When Cu$_3$Mn$_3$PSb$_2$ (space group P3m1) is calculated with SevenNet-0 (machine-learned potential), the enthalpy of formation is 0.11 eV per atom.

When Zr2MoCN2 (space group No. 156) is calculated with DFT (PBE) (remark: doubtful: it includes the strain energy of another functional's geometry), the enthalpy of formation is -1.07 eV per atom.

We ran DFT (PBE) on Sn$_2$SeTe (space group Pmc2$_1$) (remark: doubtful: it includes the strain energy of another functional's geometry) and found that its enthalpy of formation is -0.28 eV per atom.

When In$_2$SbBr (space group P$\bar{6}$m2) is calculated with PBEsol+D3(BJ) (remark: doubtful: it includes the strain energy of another functional's geometry), the enthalpy of formation is -0.04 eV per atom.

We ran DFT (PBEsol) on B2 WMo (initialized in the CsCl-type phase) and found that its enthalpy of formation is -0.01 eV per atom.

We ran DFT-LDA on magnesium zirconium tin oxide (Mg$_4$ZrSnO$_8$) (space group P2/m) (remark: doubtful: it includes the strain energy of another functional's geometry) and found that its enthalpy of formation is -2.93 eV per atom.

We ran PBE+U on europium platinum selenide (EuPt$_2$Se$_3$) (space group P4$_1$2$_1$2) and found that its enthalpy of formation is -1.03 eV per atom.

When Mg$_2$HfSiO$_6$ (space group R3) is calculated with r2SCAN+D3(BJ), the enthalpy of formation is -3.19 eV per atom.

When Co$_2$Ni$_2$GeSi$_3$ (space group Pm) is calculated with optB86b-vdW, the enthalpy of formation is -0.46 eV per atom.

When Zr2NbHfSi4 (space group Pm) is calculated with DFT-LDA, the enthalpy of formation is -0.89 eV per atom.

When Cu$_6$InSn intermetallic (space group P4/mmm) is calculated with DFT-LDA (remark: doubtful: it includes the strain energy of another functional's geometry), the enthalpy of formation is 0.06 eV per atom.

When Hf$_4$S$_5$Te$_3$ (space group Pm) is calculated with rev-vdW-DF2 (remark: doubtful: it includes the strain energy of another functional's geometry), the enthalpy of formation is -1.49 eV per atom.

We ran DFT (r2SCAN) on CaNS$_3$ (space group R$\bar{3}$) (remark: doubtful: it includes the strain energy of another functional's geometry) and found that its enthalpy of formation is -0.46 eV per atom.

We ran SevenNet-0 (machine-learned potential) on silver mercury nitride (AgHg$_2$N) (space group P4/mmm) and found that its enthalpy of formation is 0.88 eV per atom.

When AlB$_7$N$_8$ (space group Cm) is calculated with PBE+D3(BJ), the enthalpy of formation is -1.12 eV per atom.

We ran DFT-LDA on CaC2-III (space group C2/m) and found that its enthalpy of formation is 0.09 eV per atom. In experiments on CaC2 (I4/mmm), the formation enthalpy is -62.7 kJ/mol, or -0.217 eV/atom (298 K).

When scandium aluminum indium nitride (Sc$_2$AlInN$_4$) (space group C2) is calculated with PET-OMat-S (machine-learned potential), the enthalpy of formation is -1.13 eV per atom.

When AuPdIn intermetallic (space group F$\bar{4}$3m) is calculated with DFT (PBEsol), the enthalpy of formation is -0.12 eV per atom.

We ran AM05 on MnSO4 (space group Cmcm) (spins ferromagnetic) and found that its enthalpy of formation is -1.43 eV per atom. In experiments on MnSO4 (orthorhombic, Cmcm), the formation enthalpy is -1063 kJ/mol (298 K).

We ran PET-MAD-S 1.6 (machine-learned potential) on Au2InScF6 (space group Fm-3m) and found that its enthalpy of formation is -2.19 eV per atom.

When barium molybdenum antimonide (BaMoSb$_2$) (space group I4/mmm) is calculated with DFT (PBEsol), the enthalpy of formation is -0.38 eV per atom.

When zinc-blende GaBi (space group F-43m) is calculated with PBE+D3(BJ), the enthalpy of formation is 0.06 eV per atom.

We ran PBE+U on Eu$_7$F$_{12}$ClBr (space group P$\bar{6}$) and found that its enthalpy of formation is -3.92 eV per atom.

When Ga$_4$Sb$_3$Bi (space group P$\bar{4}$m2) is calculated with PET-OMAD-S (machine-learned potential), the enthalpy of formation is -0.08 eV per atom.